| Formula | Symmetry | System | Theory | Remark | Result |
|---|---|---|---|---|---|
| Ni12SnSi3 | P4/mmm | - | WC | - | calculated bandgap 0.00 eV |
| KOsF6 | R-3 | - | r²SCAN | - | direction-averaged hole mass mh (harmonic mean) 5.945 m_0; maximum local spin moment 2.285 μ_B; median photon energy of the optical transitions 9.220 eV |
| Fr3CuAg2Bi2 | C2/m | - | PBEsol | - | softest optical mode frequency at q = 0 (negative if unstable) -28.39 cm^-1 |
| Zr2WTi2C5 | R3m | +2% strain along [0001], no Poisson relaxation | PBEsol | - | density of states within about 0.2 eV of the Fermi energy 0.244 states/eV per atom; strain energy 6.567 meV/atom; uniaxial normal stress (compression negative) 9.625 GPa |
| TiPt3 | Pmmn | - | revTPSS | doubtful: it includes the strain energy of another functional's geometry | heat of formation -0.83 eV/atom |
| CuPtI6 | C2/m | - | LDA | doubtful: the average over energy may be far from the value at the Fermi level itself, and can even change the other way | density of states within about 0.2 eV of the Fermi energy 0.685 states/eV per atom |
| C10H14O4Pt | P-1 | - | PET-OMat-S+D3(BJ) (machine-learned potential) | without LO-TO splitting | highest optical phonon frequency at Γ 3109 cm^-1 |
| TaNb2Mo2W6 | Cm | - | SevenNet-0 (machine-learned potential) | - | volume per atom 16.7 Å3/atom |
| MgMnCu2N | P4/mmm | - | TM | - | net magnetic moment μ 0.00 μB per atom |
| Ga2F3 | C2/m | - | GLLB-SC | doubtful | direction-averaged hole mass mh (harmonic mean) 1.531 m_0 |
| 1T-platinum(IV) sulfide | P-3m1 | under +4.5% shear between [11-20] and [0001] | r2SCAN+D3(BJ) | - | calculated min. direct gap 0.902 eV |
| α-manganese sulphate | - | (001) biaxial strain, ε = -3.6% | PET-OMat-S (machine-learned potential) | - | strain energy 13.65 meV/atom; mean biaxial stress (tension positive) -4.756 GPa |